Computed values

## Mo3NiB3 (space group Cmcm), (100) surface, ending in Mo3NiB3 over Mo3NiB3
r2SCAN meta-GGA results
shift of the outer Mo atoms toward the vacuum, relative to the slab midplane: -0.12 angstrom
shift of the outer Ni atoms toward the vacuum, relative to the slab midplane: -0.06 angstrom
shift of the outer B atoms toward the vacuum, relative to the slab midplane: -0.11 angstrom

## sillenite Bi12TiO20, Bi_i center, optimal growth conditions for forming the defect
r2SCAN with HSE06 band edges results
remark: further charges may be stable
defect formation energy E^f for a mid-gap Fermi level: 2.06 eV

## Ca2V2O7 (calcium pyrovanadate) (space group P-1), (110) facet, terminated by 2 O over Ca, from the bulk band edges
r2SCAN meta-GGA results
ionisation energy: 7.46 eV

## Al4SbAs3 (space group P-43m), V_Al center
r2SCAN+rVV10 with HSE06 band edges results
remark: further charges may be stable
number of singly occupied orbitals in the +3 charge state: 0.00
number of singly occupied orbitals in the +1 charge state: 0.00
number of singly occupied orbitals in the -1 charge state: 0.00
number of singly occupied orbitals in the -2 charge state: 1

## ZnBe2S3 (space group Fdd2), Pm on Zn's site
r2SCAN with HSE06 band edges results
remark: further charges may be stable
number of unpaired spins in the +1 charge state (4f electrons not counted): 0.00
number of unpaired spins in the 0 charge state (4f electrons not counted): 1

## HfZrO4 (space group Pc), Mg on Hf's site next to Y on Zr's site, an ordered alloy
HSE06 hybrid DFT results
remark: the host may rearrange around Mg_Hf–Y_Zr(0)
μ_spin(q = 0): 1 μ_B

## Sr2ZnN2 (space group I4/mmm), Eu on Sr's site, in the growth that favours it most
r2SCAN with HSE06 band edges results
remark: further charges may be stable
defect formation energy E^f for a mid-gap Fermi level: -0.08 eV

## Ce0.25Zr0.75O2 (space group P2_1/c), random solid solution
r2SCAN meta-GGA results
average Zr–O nearest-neighbor distance: 2.18 angstrom
average Ce–O nearest-neighbor distance: 2.29 angstrom

## Ca5SeS4 (space group C2/m), Li_Ca center, Wyck. 4i, x/a = 0.4, y/b = 0, z/c = 0.6
r2SCAN with HSE06 band edges results
remark: further charges may be stable
number of singly occupied orbitals in the 0 charge state: 1
number of singly occupied orbitals in the -1 charge state: 0.00

## monoclinic HfO2 (space group P21/c), Y on Hf's site next to a vacancy of O
r2SCAN meta-GGA results
(+1/0) CTL above the VBM: 3.08 eV
(0/−1) CTL above the VBM: 3.77 eV
(−1/−2) CTL above the VBM: 4.72 eV

## SnGe7 (space group P-43m), dilute Ir impurity
r2SCAN meta-GGA results
remark: it replaces Sn
heat of solution ΔH_sol at the solubility limit: 1.46 eV
ΔV on adding the solute: -13.5 Å³ per solute atom

## wolframite-type MnMoO4 (space group P2/c), (001) surface, ending in O over O, from the bulk band edges
r2SCAN+U results
ionisation energy: 7.00 eV

## Ho3CuSiS7 (10-10) surface (space group P6_3), terminated by S over S and Ho, from the bulk band edges
HSE06 hybrid DFT results
remark: 4f levels left out
ionisation energy: 6.33 eV

## Pd2US4 (001) surface (space group I4_1/a), terminated by half a plane of Pd over 2 S
r2SCAN meta-GGA results
shift of the outer Pd atoms toward the vacuum, relative to the slab midplane: -1.20 angstrom

## sapphire (aluminium oxide), Mg_Al-Y_Al associate
r2SCAN meta-GGA results
(+2/+1) CTL above the VBM: -0.39 eV
(+1/0) CTL above the VBM: -0.10 eV
(0/−1) CTL above the VBM: 0.53 eV

## C28H28Cu2I2N6S2 (001) surface (space group P-1), terminated by H (out of HS) over C, H, half a plane of H, C (out of CH2) and NI, from the bulk band edges
r2SCAN+rVV10 results
ionisation energy: 4.91 eV

## smithsonite (zinc(II) carbonate) (space group R-3c), V_Zn center, optimal growth conditions for forming the defect
r2SCAN with HSE06 band edges results
remark: further charges may be stable
formation energy at the VBM for charge state -1: 4.85 eV
formation energy at the VBM for charge state -2: 6.46 eV

## Ca2BiGaO6 (space group P2_1/c), Cr_Bi center
r2SCAN with HSE06 band edges results
ZPL position for electron capture by a center of charge +2: 1.59 eV
lattice reorganization energy λ (e⁻ capture, initial q = +2): 1.02 eV
mean energy of the phonons coupled to electron capture by a center of charge +2: 50 meV
HR factor S, lower limit (e⁻ capture, charge state +2): 20.5
classical barrier for nonradiative electron capture in the +2 charge state: 0.08 eV

## LaAgOTe (space group P4/nmm), V_Te center
DD-RSH-CAM results
(+2/0) CTL above the VBM: 0.72 eV
(+2/0) CTL below the CBM: 1.97 eV
(0/−1) CTL above the VBM: 2.02 eV
(0/−1) CTL below the CBM: 0.68 eV

## AgInSeS (011) surface (space group I2_12_12_1), terminated by S over In, from the bulk band edges
HSE06 hybrid DFT results
ionisation energy: 6.28 eV

## Cs2KMoF6 (space group Fm-3m), (100) surface, ending in half a plane of Cs over F, from the bulk band edges
r2SCAN+U results
electron affinity χ: -0.60 eV

## Si (elemental silicon), nitrogen hopping between interstitial positions, charge state -1
RPA+ on HSE06's orbitals results
remark: HSE06's gap at that k-point is only 0.20 eV in one structure, and the RPA is unsure at small gaps; HSE06's own value at that k-point differs by 0.67 eV from that with the cell's usual sampling, so the defect's levels disperse or its state differs; The program warned of excitonic_instability
migration energy for three-dimensional diffusion: 0.41 eV

## Mn2CoAl (space group F-43m), dilute As solute
r2SCAN meta-GGA results
remark: it replaces Al; with a chemical potential of -0.56 eV for the replaced atom
enthalpy of solution from the pure element: 0.26 eV

## zinc-blende GaP (space group F-43m), O on P's site, in the growth that favours it most
r2SCAN with HSE06 band edges results
formation energy at the VBM for charge state +1: 1.14 eV
formation energy at the VBM for charge state 0: 2.34 eV
formation energy at the VBM for charge state -1: 3.97 eV

## La2SiO5 (lanthanum monosilicate) (space group P2_1/c), Al_Si center
r2SCAN with HSE06 band edges results
remark: further charges may be stable
number of singly occupied orbitals in the 0 charge state: 1
number of singly occupied orbitals in the -1 charge state: 0.00

## Ti3Pt4Bi2Sb2 (space group I-42m), (110) surface, ending in Pt over Ti2Bi2, from the bulk band edges
r2SCAN meta-GGA results
ionisation energy: 4.39 eV

## CoV2S4 (space group C2/m), (20-1) surface, ending in S over VS
r2SCAN meta-GGA results
shift of the outer S atoms toward the vacuum, relative to the slab midplane: 0.07 angstrom

## grossular garnet Ca3Al2Si3O12, Ti_Al center
r2SCAN with HSE06 band edges results
emission bandwidth at 300 K for hole capture by a center of charge 0: 0.76 eV

## beta-Ga2O3 (space group C2/m), Mo on Ga's site, site 4i at 0.09 0 0.29
DD-RSH-CAM results
ZPL position for electron capture by a center of charge +3: 3.20 eV
lattice reorganization energy λ (e⁻ capture, initial q = +3): 1.22 eV
mean energy of the phonons coupled to electron capture by a center of charge +3: 94 meV
HR factor S, lower limit (e⁻ capture, charge state +3): 12.9
classical barrier for nonradiative electron capture in the +3 charge state: 0.80 eV
Eem (radiative e⁻ capture, initial charge +3): 1.97 eV

## ZnIn2TeSe3 (space group P1), Ni_Zn center
HSE06 hybrid DFT results
(0/−1) CTL above the VBM: 1.39 eV
(0/−1) CTL below the CBM: 0.26 eV

## Tl2Te3 (dithallium tritelluride) (space group C2/c), (001) facet, terminated by Te over Tl, from the bulk band edges
r2SCAN+rVV10 results
electron affinity χ: 3.83 eV

## Ni3PtSe8 (space group R-3m)
r2SCAN+rVV10 results
nearest-neighbour bond length d(Ni–Se): 2.39 angstrom
nearest-neighbour bond length d(Pt–Se): 2.48 angstrom